Within DFT (r2SCAN), Pd2Ni2TiZr2As4 (Pm) is found to have a distance between the nearest nickel and arsenic atoms of 2.38 angstrom, a distance between the nearest palladium and arsenic atoms of 2.50 angstrom, a distance between the nearest titanium and arsenic atoms of 2.50 angstrom and a distance between the nearest zirconium and arsenic atoms of 2.73 angstrom.